Calculated properties

Crystal, Symmetry, System, Method, Remark, Result
tetragonal PdZn2Zr2, "P4/mbm, tetragonal", "(100) slab, film 10.0 angstroms in thickness", HSE06 hybrid DFT, -, density of states within about 0.2 eV of the Fermi level 0.588 states/eV per atom
tetragonal BaGa3Ni, "I4mm, tetragonal", "(100) slab, film 4.4 angstroms in thickness", DFT (PBEsol), -, density of states within about 0.2 eV of the Fermi level 0.848 states/eV per atom
tetragonal Mo4Sc3, "I4/mmm, tetragonal", "(100) slab, film 4.8 angstroms in thickness", AM05, -, density of states within about 0.2 eV of the Fermi level 1.502 states/eV per atom
tetragonal MgSc4Y5, "P4/mmm, tetragonal", "(101) slab, film 10.2 angstroms in thickness", DFT-LDA, -, density of states within about 0.2 eV of the Fermi level 1.771 states/eV per atom
IrRh2Al3, P4/mmm, -, HSE06 hybrid DFT, -, density of states within about 0.2 eV of the Fermi level 0.162 states/eV per atom
Y2Zn2Al, P4/mbm, "(100) surface, 10.4 Å film", WC, -, density of states within about 0.2 eV of the Fermi level 0.945 states/eV per atom
SrAgCu, P-6m2, "(11-20) surface, 8.9 Å film", DFT-LDA, -, density of states within about 0.2 eV of the Fermi level 0.469 states/eV per atom
CrPdAs, Pnma, "(010) surface, 3.8 Å film", HSE06 hybrid DFT, -, density of states within about 0.2 eV of the Fermi level 0.243 states/eV per atom; spin polarisation near the Fermi level -12.25 %; largest spin moment on one atom 3.851 μB
monoclinic Ag2F8Rh, "C2/m, monoclinic", "(001) slab, film 8.7 angstroms in thickness", DFT-LDA, -, density of states within about 0.2 eV of the Fermi level 0.867 states/eV per atom; spin polarisation near the Fermi level -34.19 %; largest spin moment on one atom 0.717 μB
Fe3B, Pnma, "(010) surface, 6.5 Å film", r2SCAN meta-GGA, -, density of states within about 0.2 eV of the Fermi level 0.448 states/eV per atom; spin polarisation near the Fermi level -39.45 %; largest spin moment on one atom 2.832 μB
MnFeCoNi, P3m1, "(11-20) surface, 4.9 Å film", HSE06 hybrid DFT, -, density of states within about 0.2 eV of the Fermi level 0.281 states/eV per atom; spin polarisation near the Fermi level -17.84 %; largest spin moment on one atom 4.160 μB
Au5Ag2Cu, I4/mmm, "(100) surface, 10.0 Å film", BEEF-vdW, doubtful, density of states within about 0.2 eV of the Fermi level 0.287 states/eV per atom
SrPdP, P-6m2, "(11-20) surface, 6.1 Å film", r2SCAN meta-GGA, -, density of states within about 0.2 eV of the Fermi level 0.990 states/eV per atom
Ca2In6Mg, -, "(10-10)-oriented film, roughly 11 angstroms thick, using the ordered phase's crystallographic axes", r2SCAN meta-GGA, -, density of states within about 0.2 eV of the Fermi level 0.372 states/eV per atom
AlCa2Sr, -, "(110)-oriented film, ca. 8 Å thick, in the ordered crystal's own setting, outermost Ca sites occupied by La", AM05, -, density of states within about 0.2 eV of the Fermi level 1.215 states/eV per atom
tetragonal IrSn4, "P4/nbm, tetragonal", "(100) slab, film 12.7 angstroms in thickness", WC, doubtful, density of states within about 0.2 eV of the Fermi level 0.553 states/eV per atom